First-principles data

We ran r2SCAN meta-GGA on the (110) surface of TiPt2CuAl2 (P2/m) (3.8 Å film) and found that its surface energy is 1.3 J/m^2.
When Cs2NH5(010) (Cm, #8) (6.6 Å thick) is calculated with BLYP+D3(BJ), the surface energy is 0.3 J/m^2.
When TaPt(001) (Pmma, #51) (5.0 Å thick) is calculated with r2SCAN+SOC, the surface energy is 2.4 J/m^2.
When Zr8Au(100) (I4/mmm, #139) (4.8 Å thick) is calculated with HSE06 hybrid DFT (remark: doubtful: it includes the strain energy of another functional's geometry), the surface energy is 1.9 J/m^2.
When YTi2S4I(101) (P4/mmm, #123) (12.4 Å thick) is calculated with PET-OMAD-S (machine-learned potential), the surface energy is 0.3 J/m^2.
We ran HISS+SOC on MgAuZn2(100) (I4/mmm, #139) (6.0 Å thick) (remark: doubtful: it includes the strain energy of another functional's geometry) and found that its surface energy is 1.1 J/m^2.
We ran MEAM (force field) on the (100) surface of Co8Pt3 (C2/m) (3.9 Å film) and found that its surface energy is 2.4 J/m^2.
When SrScCuSeTe2(110) (Cmcm, #63) (7.9 Å thick) is calculated with PET-OMat-S (machine-learned potential), the surface energy is 0.4 J/m^2.
When Pb2CGe(11-20) (R3m, #160) (4.0 Å thick) is calculated with GGA-PBEsol, the surface energy is 0.5 J/m^2.
We ran HSE06 hybrid DFT on Tl2MnCl2Br4(101) (I4/mmm, #139) (17.1 Å thick) and found that its surface energy is 0.0 J/m^2.
We ran MACE-MPA-0 (machine-learned potential) on the (110) surface of RuZn4 (I4/m) (13.2 Å film) and found that its surface energy is 0.9 J/m^2.
We ran r2SCAN meta-GGA on CaAg2Zn2(100) (I4/mmm, #139) (6.3 Å thick) and found that its surface energy is 0.9 J/m^2.
We ran DFT-LDA on CuSn2(111) (Fm-3m, #225) (14.8 Å thick) (remark: doubtful: it includes the strain energy of another functional's geometry) and found that its surface energy is 0.7 J/m^2.
We ran r2SCAN+rVV10 on ZrGeO4(110) (I4_1/amd, #141) (4.7 Å thick) and found that its surface energy is 1.5 J/m^2.
When ScNiSi3(100) (Cmmm, #65) (5.7 Å thick) is calculated with r2SCAN meta-GGA, the surface energy is 1.7 J/m^2.
When the (010) surface of PtCu2Al (C2/m) (8.3 Å film) is calculated with GGA-PBEsol, the surface energy is 2.0 J/m^2.